We ran PBE0-1/3 on C12H14MnN4O14 (space group P-1) and found that its magnetic moment per atom is 0.11 μB/atom.
When SrVF6 (space group C2/m, #12) (using the SrMoF6 cell parameters) is calculated with BLYP, the magnetic moment per atom is 0.12 μB/atom.
We ran DFT (PBEsol) on PuGa (space group I4/mmm, #139) and found that its magnetic moment per atom is 2.69 μB/atom.
We ran r2SCAN meta-GGA on YTi4Mn5 (space group P4/mmm) (remark: doubtful) and found that its magnetic moment per atom is 0.72 μB/atom.
We ran mBEEF on MgV2S4 (space group Fd-3m, #227) and found that its magnetic moment per atom is 0.57 μB/atom.
When VSTe (space group I212121, #24) is calculated with DFT (PBEsol), the magnetic moment per atom is 0.33 μB/atom.
When Fe2Pt2Ni3 (space group Cmmm, #65) (-0.5% strain applied along the [100] axis) is calculated with BEEF-vdW, the magnetic moment per atom is 1.14 μB/atom.
We ran DFT-LDA on TiMoWO9 (space group P4mm, #99) and found that its magnetic moment per atom is 0.00 μB/atom.
When FeCo2Ga (space group Fm-3m, #225) (under 6 GPa) is calculated with HSE06 hybrid DFT, the magnetic moment per atom is 1.32 μB/atom. In the lab, FeCo2Ga (Fm-3m) at ambient pressure shows a saturation moment per atom of 1.29 μB.
When C6H14Cl4CoN2 (space group P21/c, #14) is calculated with B1WC, the magnetic moment per atom is 0.11 μB/atom.
When CoPtCu6 (space group P-6m2) is calculated with PBEsol+SOC, the magnetic moment per atom is 0.18 μB/atom.
We ran r²SCAN+SOC on BaCrS2 (space group P4/nmm, #129) (+3% (001) biaxial strain) and found that its magnetic moment per atom is 1.00 μB/atom.
We ran r2SCAN meta-GGA on PtPd3Fe4 (space group I4/mmm, #139) (FM ordering) and found that its magnetic moment per atom is 1.72 μB/atom.
We ran MS-PBEl on V2Al5Fe (space group Cmmm, #65) and found that its magnetic moment per atom is 0.63 μB/atom.
When Fe5Pt4Ni (space group Pmmm, #47) is calculated with HSE06 hybrid DFT, the magnetic moment per atom is 1.85 μB/atom.
When Pd3NiAu2 (space group P4/mmm) (spins ferromagnetic) is calculated with DFT (PBEsol), the magnetic moment per atom is 0.23 μB/atom.